Calculated properties

RuCo4Ni2 (No. 8) was studied in LDA, where its DOS near EF (about ±0.2 eV) equals 1.417 states/eV per atom, its spin polarization near the Fermi level equals -20.39 % and its largest single-site spin moment (m_max) equals 1.403 μB. Within WC, Ga3NPSb (No. 156) is found to have a DOS near EF (about ±0.2 eV) of 0.199 states/eV per atom. carborundum (No. 194) was studied in WC, where its DOS near EF (about ±0.2 eV) equals 0.130 states/eV per atom and its ΔE (vs. P63mc phase) equals 732.6 meV per atom. Within r²SCAN, Ga3B2P3Sb2 (No. 160) (at 4 GPa) (remark: doubtful: the k-mesh, or the interpolation on it, may be too coarse) is found to have a DOS near EF (about ±0.2 eV) of 0.103 states/eV per atom. Within rev-vdW-DF2, Li2AuSn (No. 216) (+2.4% biaxial strain in the (111) plane) is found to have a DOS near EF (about ±0.2 eV) of 0.265 states/eV per atom, a mean carrier speed at the Fermi energy of 10.14 10⁵ m/s, a strain energy Es of 8.228 meV per atom and a mean biaxial stress (tension positive) of 2.971 GPa. Within WC, MoZrN2 (No. 187) is found to have a DOS near EF (about ±0.2 eV) of 0.510 states/eV per atom and a mean carrier speed at the Fermi energy of 2.594 10⁵ m/s. AgIn (No. 123) (-0.5% biaxial strain in the (100) plane) was studied in PBE, where its DOS near EF (about ±0.2 eV) equals 0.331 states/eV per atom, its mean carrier speed at the Fermi energy equals 11.96 10⁵ m/s, its strain energy Es equals 0.080 meV per atom and its mean biaxial stress (tension positive) equals -0.112 GPa. Within r²SCAN, 1T-titanium(IV) selenide (-2% biaxial strain in the (0001) plane) is found to have a DOS near EF (about ±0.2 eV) of 0.254 states/eV per atom and a mean carrier speed at the Fermi energy of 3.955 10⁵ m/s. Within PBEsol, ScTaH2 (Pmmm) (+1.5% biaxial strain in the (001) plane, other dimensions held) is found to have a DOS near EF (about ±0.2 eV) of 0.398 states/eV per atom, a mean carrier speed at the Fermi energy of 3.430 10⁵ m/s, a strain energy Es of 4.370 meV per atom and a mean biaxial stress (tension positive) of 4.242 GPa. SiNi3 (Pm-3m) (on the lattice of PtNi3) was studied in r²SCAN (remark: doubtful), where its DOS near EF (about ±0.2 eV) equals 0.527 states/eV per atom and its spin polarization near the Fermi level equals -36.67 %. TlGaAs2 (No. 123) (on the lattice of TlInAs2) was studied in PBE, where its DOS near EF (about ±0.2 eV) equals 0.437 states/eV per atom and its mean carrier speed at the Fermi energy equals 8.143 10⁵ m/s. PtPd2NiSi4 (Pm) (at 3 GPa) was studied in PBEsol, where its DOS near EF (about ±0.2 eV) equals 0.258 states/eV per atom.